Computed values

- ScZrRu2 in No. 225, neutral Ru(Zr) defect, 32 atoms/cell: DFT (r2SCAN) (remark: doubtful: the average over energy may be far from the value at the Fermi level itself, and can even change the other way) density of states within about 0.4 eV of the Fermi energy 0.480 states/eV per atom
- MgPd3Au12 in No. 123, Pt(Pd) defect (site 2 of 2), 1-in-6 replacement: optPBE-vdW density of states within about 0.4 eV of the Fermi energy 0.343 states/eV per atom
- Ti5Ge3N in No. 193: r2SCAN+D3(BJ)-ATM density of states within about 0.4 eV of the Fermi energy 0.535 states/eV per atom
- Pt8ZrSn7 in No. 187, well-separated dopants: hybrid DFT (HSE06) density of states within about 0.4 eV of the Fermi energy 0.351 states/eV per atom
- AlB2-type ScB2 in P6/mmm, Se substituting for B, 1 in 16: hybrid DFT (HSE06) density of states within about 0.4 eV of the Fermi energy 0.206 states/eV per atom
- NiRu2Cu2Al5 in No. 8: revTPSS density of states within about 0.4 eV of the Fermi energy 0.473 states/eV per atom
- D019 Fe3Sn in No. 194, Si(Sn) defect, 25% Si doping: r2SCAN+rVV10 density of states within about 0.4 eV of the Fermi energy 0.548 states/eV per atom, spin polarization P close to the Fermi level -30.57 %, total spin magnetic moment of the cell 30.85 μB, maximum atom-resolved spin moment 2.733 μB
- SrInBi2 in No. 123, neutral Sr(i) defect, 32 atoms/cell: DFT (r2SCAN) density of states within about 0.4 eV of the Fermi energy 0.416 states/eV per atom
- PdGaO2 in No. 194, Si(Ga) defect, 12.5% Si doping: SCAN+rVV10 density of states within about 0.4 eV of the Fermi energy 0.192 states/eV per atom
- YZn3 in No. 62: DFT (r2SCAN) density of states within about 0.4 eV of the Fermi energy 0.425 states/eV per atom
- Sc6BiSe3 in No. 11: hybrid DFT (HSE06) density of states within about 0.4 eV of the Fermi energy 0.511 states/eV per atom
- TiAl5 in No. 12, In(Al) defect (site 1 of 3), 1-in-30 replacement: HSE12s density of states within about 0.4 eV of the Fermi energy 0.484 states/eV per atom
- Heusler TiCo2Al in No. 225, Cd(Al) defect, 1-in-8 replacement: DFT (PBEsol) density of states within about 0.4 eV of the Fermi energy 0.587 states/eV per atom, spin polarization P close to the Fermi level 36.89 %, total spin magnetic moment of the cell 6.718 μB, maximum atom-resolved spin moment 0.526 μB
- Zr2Ni2Si3 in No. 11, Ti(Zr) defect (9-fold site), 1-in-8 replacement: DFT (PBEsol) density of states within about 0.4 eV of the Fermi energy 0.489 states/eV per atom
- ZrTiNb2N4 in No. 156, neutral Ti(Zr) defect, 32 atoms/cell: hybrid DFT (HSE06) density of states within about 0.4 eV of the Fermi energy 0.228 states/eV per atom
- Hf2TiCN2 in No. 164: LAK density of states within about 0.4 eV of the Fermi energy 0.322 states/eV per atom
- MgPd4Zn3 in No. 123, neutral V(Mg) defect, 32 atoms/cell: hybrid DFT (HSE06) density of states within about 0.4 eV of the Fermi energy 0.186 states/eV per atom
- ScCu5Ga7 in No. 5, neutral V(Ga) defect (next to 6 Cu, 7 Ga and 1 Sc), 26 atoms/cell: vdW-DF2 density of states within about 0.4 eV of the Fermi energy 0.325 states/eV per atom
- TaNb2WS8 in No. 160: DFT (r2SCAN) density of states within about 0.4 eV of the Fermi energy 0.507 states/eV per atom
- La2NiIn10 in No. 139: HSE12 (remark: doubtful) density of states within about 0.4 eV of the Fermi energy 0.320 states/eV per atom
- MnSnNi6 in No. 225: DFT-LDA density of states within about 0.4 eV of the Fermi energy 1.109 states/eV per atom, spin polarization P close to the Fermi level 10.48 %, maximum atom-resolved spin moment 3.073 μB
- Bi2Sn3As6 in No. 8, Al(Sn) defect (site 3 of 3), 1-in-9 replacement: hybrid DFT (HSE06) (remark: doubtful) density of states within about 0.4 eV of the Fermi energy 0.226 states/eV per atom
- Pd4Cu3Sn2 in No. 12, neutral V(Sn) defect, 36 atoms/cell: HISS density of states within about 0.4 eV of the Fermi energy 0.236 states/eV per atom
- IrGe2 in No. 225: rev-vdW-DF2 density of states within about 0.4 eV of the Fermi energy 0.442 states/eV per atom